Simulation summary

We ran PBEsol on the H(O) defect (6-fold site) in BaNb₄O₆ in P4/mmm (on 1 of 24 sublattice sites) and found that its average DOS within approximately ±0.4 eV of the Fermi level is 0.258 states/eV per atom.

We ran LDA on the Nᵢ[0] defect in Mo₄Pt₃Ag in Cmm2 (32-atom simulation cell) and found that its average DOS within approximately ±0.4 eV of the Fermi level is 0.663 states/eV per atom.

We ran PBEsol on Sn₃Ge₄Si₅ in Cm (remark: doubtful: it relaxed to a cell whose proportions differ from the given one's by over 8%) and found that its average DOS within approximately ±0.4 eV of the Fermi level is 0.119 states/eV per atom.

When the Y(La) defect (14-fold site) in La₃Ir₂ in R3̄ (on 1 of 18 sublattice sites) is calculated with PBEsol, the average DOS within approximately ±0.4 eV of the Fermi level is 0.792 states/eV per atom.

We ran r²SCAN on Hf substituting for Ti in TiNbAlC in P-3m1 (12.5% Hf) and found that its average DOS within approximately ±0.4 eV of the Fermi level is 0.328 states/eV per atom.

We ran HISS on the Vac(C)[0] defect (site 2 of 3) in ordered Ta₀.₂Nb₀.₈C in R3̄m (40-atom simulation cell) and found that its average DOS within approximately ±0.4 eV of the Fermi level is 0.292 states/eV per atom.

When the S(P) defect in SrAuP in Immm (on 1 of 8 sublattice sites) is calculated with HSE06, the average DOS within approximately ±0.4 eV of the Fermi level is 0.105 states/eV per atom.

We ran LDA on the Vac(Al)[0] defect in AuCu3-type PuAl₃ (32-atom simulation cell) and found that its average DOS within approximately ±0.4 eV of the Fermi level is 1.164 states/eV per atom, its net spin magnetic moment per cell is 0.000 μ_B and its maximum site-projected spin moment is 4.795 μ_B.

When the Ru(Hf) defect (12-fold site) in Hf₅Te₄ in I4/m (on 1 of 15 sublattice sites) is calculated with vdW-DF-cx, the average DOS within approximately ±0.4 eV of the Fermi level is 0.634 states/eV per atom.

We ran LDA on ScVF₆ in Fm3̄m and found that its average DOS within approximately ±0.4 eV of the Fermi level is 0.488 states/eV per atom, its spin polarisation near the Fermi level is 100 % and its maximum site-projected spin moment is 1.962 μ_B.

When ordered Zr₀.₅Hf₀.₅S₁.₅Te₀.₂₅Se₀.₂₅ in Cm is calculated with LDA, the average DOS within approximately ±0.4 eV of the Fermi level is 0.168 states/eV per atom.

We ran r2SCAN+SOC on La₃Te₄ in I4̄3d and found that its average DOS within approximately ±0.4 eV of the Fermi level is 0.808 states/eV per atom.